At the r2SCAN level, BeSiBiP (space group Cc, #9) shows a ρ_calc of 5.41 g/cm3, a decomposition energy (negative if stable) of 205 meV per atom and a cohesion energy of 3.55 eV atom⁻¹.

According to r2SCAN, Pd6Ag2P (space group Fm-3m, #225) has a ρ_calc of 10.23 g/cm3, a decomposition energy (negative if stable) of 7 meV per atom, a cohesion energy of 4.02 eV atom⁻¹ and a density of states at the Fermi level of 0.35 per eV per atom.

At the r2SCAN level, Li4Ba3Bi4 (space group Immm, #71) shows a ρ_calc of 6.27 g/cm3, a decomposition energy (negative if stable) of -5 meV per atom, a cohesion energy of 2.91 eV atom⁻¹ and a density of states at the Fermi level of 0.13 per eV per atom.

According to r2SCAN, barium monoferrite (BaFe2S4) has a ρ_calc of 3.90 g/cm3, a decomposition energy (negative if stable) of 9 meV per atom and a cohesion energy of 4.47 eV atom⁻¹.

In the lab, BaCoO3 (P63/mmc) shows a density of 6.1 g/cm³ (BaNiO3 type). According to r2SCAN, 2H-BaCoO3 (space group P63/mmc, #194) has a ρ_calc of 6.22 g/cm3, a decomposition energy (negative if stable) of -61 meV per atom, a cohesion energy of 5.11 eV atom⁻¹ and a density of states at the Fermi level of 0.50 per eV per atom.

At the r2SCAN level, BaBe13 (space group Fm-3c, #226) shows a ρ_calc of 2.81 g/cm3, a decomposition energy (negative if stable) of 36 meV per atom, a cohesion energy of 3.64 eV atom⁻¹ and a density of states at the Fermi level of 0.11 per eV per atom.

At the r2SCAN level, Pr3Pt3Sb4 (space group I-43d, #220) shows a ρ_calc of 9.96 g/cm3, a decomposition energy (negative if stable) of 38 meV per atom and a density of states at the Fermi level of 0.70 per eV per atom.

According to r2SCAN, Pd13Ge2 (space group C2/m) has a ρ_calc of 11.44 g/cm3, a decomposition energy (negative if stable) of 50 meV per atom, a cohesion energy of 4.27 eV atom⁻¹ and a density of states at the Fermi level of 0.99 per eV per atom.

According to r2SCAN, Y4IrIn (space group F-43m, #216) has a ρ_calc of 6.87 g/cm3 and a cohesion energy of 4.99 eV atom⁻¹.

According to PBEsol, Ca2InGe2 (space group P4/mbm, #127) has a ρ_calc of 4.83 g/cm3, a decomposition energy (negative if stable) of 6 meV per atom and a density of states at the Fermi level of 0.44 per eV per atom.

At the r2SCAN+rVV10 level, Sn6Se5 (space group C2/m, #12) shows a ρ_calc of 6.25 g/cm3, a decomposition energy (negative if stable) of 141 meV per atom, a cohesion energy of 3.41 eV atom⁻¹ and a density of states at the Fermi level of 0.30 per eV per atom.

In experiments on K2NaMoF6 (Fm-3m), the density is 3.2 g/cm³ (elpasolite, powder). According to r2SCAN+U, K2NaMoF6 (space group Fm-3m) has a ρ_calc of 3.37 g/cm3 and a decomposition energy (negative if stable) of 8 meV per atom.

According to r2SCAN+rVV10, NaMn3Cl8 (space group C2/m, #12) has a ρ_calc of 2.87 g/cm3, a decomposition energy (negative if stable) of 21 meV per atom and a cohesion energy of 3.46 eV atom⁻¹.

At the r2SCAN level, BaPdBi (space group P-6m2, #187) shows a ρ_calc of 7.89 g/cm3, a decomposition energy (negative if stable) of -21 meV per atom, a cohesion energy of 3.66 eV atom⁻¹ and a density of states at the Fermi level of 0.68 per eV per atom.

At the r2SCAN level, Cu2MgGeTe4 (space group I-42m) shows a ρ_calc of 5.36 g/cm3, a decomposition energy (negative if stable) of 28 meV per atom and a cohesion energy of 3.14 eV atom⁻¹.

According to r2SCAN, Sc2Zr3N4 (space group P-3m1) has a ρ_calc of 5.78 g/cm3, a cohesion energy of 6.71 eV atom⁻¹ and a density of states at the Fermi level of 0.266 per eV per atom.